{"formula": "amorphous phase of InGaZnO₄ (3 K/ps quench)", "case": "Ga atom (bonded to 4 O; 2.98 Å from the defect) at an O vacancy holding one H (charge -1; as H on metal; the missing O was bonded to 2 In, 1 Ga and 1 Zn; nearest metals In at 1.3 Å, In at 2.1 Å, Ga at 2.3 Å, Zn at 2.7 Å and Ga at 3.4 Å)", "xc": "HSE06 on r²SCAN geometries", "remark": "such values missed their lab check; a learned potential made the glass; metals trap two of the electrons, and in HSE06 such forms are almost never as stable as charge +1", "⁷¹Ga quadrupole coupling constant (C_Q) [MHz]": -23.0}